{"compound": "rhombohedral Co1 Fe3 Nb2", "space_group": "R-3m", "system": "Pd atom occupying a Co lattice site, 1 in 4", "method": "OFR2", "remark": "doubtful: it includes the strain energy of another functional's geometry", "ΔE_sub [eV]": 0.36}